Calculated properties

Crystal & System & Functional & Remark & Result \\
\hline
monoclinic (P21/c) ZrO2 with Ca on 3.12% of the cation sites and Mo on 3.12% of the cation sites & stress-free, one quasi-random Zr30CaMoO64 cell & DFT (PBEsol) & - & mean static permittivity (at fixed strain) 21.5; lowest principal static permittivity (at fixed strain) 17.4; middle principal static permittivity (at fixed strain) 22.5; highest principal static permittivity (at fixed strain) 24.5 \\
vacancy-compensated Sc-doped Pca2₁ Hf$_{0.5}$Zr$_{0.5}$O$_2$, Sc on 6.25% of cation sites and vacancies on 1.56% of O sites & (001) film, in-plane biaxial strain -3%, a single quasi-random Hf$_{15}$Zr$_{15}$Sc$_2$O$_{63}$ configuration & r2SCAN+rVV10 & not checked against measurements & mean static permittivity (at fixed strain) 21.0; static permittivity normal to the film (at fixed strain) 24.0; mean optical permittivity 4.87; static permittivity along the long axis a (at fixed strain) 18.1; static permittivity along b (at fixed strain) 21.1; static permittivity along the polar axis c (at fixed strain) 24.0 \\
RP-phase Ca$_3$Zr$_2$O$_7$ & (001) film at -2% biaxial strain, space group Cmc21, the ideal Ruddlesden-Popper cell's axes a ≤ b, single domain at 0 K and fixed strain & r2SCAN+rVV10 with PBEsol's Born charges and ε∞ & not checked against measurements & mean static permittivity 25.5; static permittivity normal to the film 26.7; static permittivity along a 24.9; static permittivity along b 24.9; static permittivity along c 26.7 \\
tetragonal (P42/nmc) ZrO$_2$ doped with La on 6.25% of the cation sites, with compensating vacancies on 1.56% and uncompensated vacancies on 1.56% of the O sites & cell and ions relaxed to zero stress, single Zr$_{30}$La$_2$O$_{62}$ SQS cell & r2SCAN meta-GGA & the same calculation in r2SCAN+rVV10 missed its lab check & mean static permittivity (at fixed strain) 50.9; lowest principal static permittivity (at fixed strain) 21.3; middle principal static permittivity (at fixed strain) 57.4; highest principal static permittivity (at fixed strain) 74.0 \\
tetragonal (P42/nmc) HfO2 with uncompensated vacancies on 3.12% of the O sites & clamped to the polar phase's (111) plane at -2% biaxial strain, in its own lowest orientation, Hf32O62 cell & r2SCAN meta-GGA & the same calculation in r2SCAN+rVV10 missed its lab check; the tetragonal cell is distorted, and is tetragonal only on average & mean static permittivity (at fixed strain) 22.8; static permittivity normal to the film (at fixed strain, with its fourfold axis at about 55° to the film's normal) 18.4; lowest principal static permittivity (at fixed strain) 15.9; middle principal static permittivity (at fixed strain) 21.3; highest principal static permittivity (at fixed strain) 31.1 \\
polar orthorhombic (Pca21) HfO2 with Nb on 6.25% of the cation sites and N on 3.12% of the anion sites & stress-free, one quasi-random Hf30Nb2O62N2 cell & DFT-LDA & - & mean static permittivity (at fixed strain) 22.3; static permittivity along the long axis a (at fixed strain) 19.7; static permittivity along b (at fixed strain) 24.7; static permittivity along the polar axis c (at fixed strain) 22.6 \\
rutile TiO$_2$ with 1 Ti replaced by Ba and 2 interstitial hydrogen in a supercell of 16 formula units & lowest-energy arrangement identified, unstressed, P1, a ≤ b in the ideal rutile setting, single-domain constant-strain response at 0 K & r2SCAN+rVV10 with PBEsol's Born charges and ε∞ & this method missed its lab check; the rutile cell is partly reconstructed; the rutile cell can't hold a distortion that may lower it; the cell is polar, so this may be a frozen ferroelectric's response; undoped rutile TiO2 comes out much too soft & mean static permittivity 105; static permittivity along a 103; static permittivity along b 100; static permittivity along c 112 \\
polar orthorhombic (Pca21) HfO2 with La on 6.25% of the cation sites and Nb on 6.25% of the cation sites & stress-free, one quasi-random Hf28La2Nb2O64 cell & r2SCAN meta-GGA & - & mean static permittivity (at fixed strain) 24.3; static permittivity along the long axis a (at fixed strain) 21.1; static permittivity along b (at fixed strain) 26.9; static permittivity along the polar axis c (at fixed strain) 25.0 \\
monoclinic P21/c ZrO$_2$ with 6.25% cation-site Ba doping and 3.12% of O sites vacant for charge compensation & epitaxial constraint: polar phase (111), biaxial strain +2%, orientation of lowest energy for this phase, 1 SQS, Zr$_{30}$Ba$_2$O$_{62}$ & DFT (PBEsol) & not checked against measurements & mean static permittivity (at fixed strain) 22.3; static permittivity normal to the film (at fixed strain, with its long axis at about 55° to the film's normal, its twofold axis at about 55° to the film's normal and the normal within its obtuse angle) 23.4; mean optical permittivity 5.39; lowest principal static permittivity (at fixed strain) 18.7; middle principal static permittivity (at fixed strain) 23.8; highest principal static permittivity (at fixed strain) 24.3 \\
polar orthorhombic (Pca21) ZrO2 with Cd on 6.25% of the cation sites and compensating vacancies on 3.12% of the O sites & stress-free, one quasi-random Zr30Cd2O62 cell & r2SCAN+rVV10 & - & mean static permittivity (at fixed strain) 24.5; static permittivity along the long axis a (at fixed strain) 21.3; static permittivity along b (at fixed strain) 25.3; static permittivity along the polar axis c (at fixed strain) 27.0 \\
anatase polymorph of TiO$_2$ with 1 O-site vacancy and substitution of 1 Ti by Pb per 8 formula units & most stable arrangement identified, unstressed, Cm (No. 8), ideal anatase frame with a ≤ b, mechanically clamped monodomain at 0 K & DFT (PBEsol) & the same calculation in r2SCAN+rVV10 missed its lab check; the anatase cell is partly reconstructed; the cell is polar, so this may be a frozen ferroelectric's response & mean static permittivity 33.7; static permittivity along a 42.3; static permittivity along b 34.5; static permittivity along c 24.2 \\
TiO$_2$ (rutile) & (111)-oriented single-domain C2/m film, biaxial misfit strain u$_m$ = -1%, parent rutile axes ordered a ≤ b, 0 K, fixed-strain boundary conditions & DFT (PBEsol) & the same calculation in r2SCAN+rVV10 missed its lab check; functionals disagree over twofold along one direction; its symmetry isn't settled; undoped rutile TiO2 comes out much too soft & mean static permittivity 391; static permittivity normal to the film 690; static permittivity along a 282; static permittivity along b 282; static permittivity along c 610 \\
monoclinic P21/c Hf$_{0.5}$Zr$_{0.5}$O$_2$ with 6.25% cation-site Er doping and 1.56% of O sites vacant for charge compensation & epitaxial constraint: polar phase (111), biaxial strain 0%, orientation of lowest energy for this phase, 1 SQS, Hf$_{15}$Zr$_{15}$Er$_2$O$_{63}$ & r2SCAN+rVV10 & not checked against measurements; the monoclinic phase is strongly distorted & mean static permittivity (at fixed strain) 25.9; static permittivity normal to the film (at fixed strain, with its long axis at about 55° to the film's normal, its twofold axis at about 55° to the film's normal and the normal within its acute angle) 24.0; mean optical permittivity 4.67; lowest principal static permittivity (at fixed strain) 17.3; middle principal static permittivity (at fixed strain) 24.1; highest principal static permittivity (at fixed strain) 36.4 \\
HfO$_2$:Ge (25 cat%) in the monoclinic P21/c phase & cell and ions relaxed to zero stress, single Hf$_{24}$Ge$_8$O$_{64}$ SQS cell & DFT (PBEsol) & the monoclinic phase is strongly distorted & mean static permittivity (at fixed strain) 22.5; lowest principal static permittivity (at fixed strain) 15.9; middle principal static permittivity (at fixed strain) 19.8; highest principal static permittivity (at fixed strain) 31.7 \\
Hf$_{0.5}$Zr$_{0.5}$O$_2$, tetragonal, S.G. P42/nmc, cation sites 3.12% Al and 3.12% Ta & cell and ions relaxed to zero stress, single Hf$_{15}$Zr$_{15}$AlTaO$_{64}$ SQS cell & HSE06 hybrid DFT & the same calculation in r2SCAN+rVV10 missed its lab check; the tetragonal cell is distorted, and is tetragonal only on average; the cell is held, and may deform if free; functionals disagree widely & mean static permittivity (at fixed strain) 37.4; lowest principal static permittivity (at fixed strain) 18.4; middle principal static permittivity (at fixed strain) 41.2; highest principal static permittivity (at fixed strain) 52.7 \\
tetragonal (P42/nmc) ZrO2 & clamped to the polar phase's (101) plane at +3% biaxial strain, in its own lowest orientation & r2SCAN+rVV10 & this method missed its lab check; the tetragonal cell is distorted, and is tetragonal only on average & mean static permittivity (at fixed strain) 30.2; static permittivity normal to the film (at fixed strain, with its fourfold axis at about 45° to the film's normal) 26.2; lowest principal static permittivity (at fixed strain) 18.9; middle principal static permittivity (at fixed strain) 34.4; highest principal static permittivity (at fixed strain) 37.2 \\